Computed values

## trigonal ordered Sr0.75Ca0.25Al2 (#156), Na_{Sr} (next to 12 Al and 4 Sr), 1 in 9
WC results
density of states within about 0.4 eV of the Fermi level: 0.485 states/eV per atom

## Al8Si (I4/mmm), (101) surface, 3.6 Å film
HSE12 results
remark: doubtful: it includes the strain energy of another functional's geometry
surface energy: 1.1 J/m2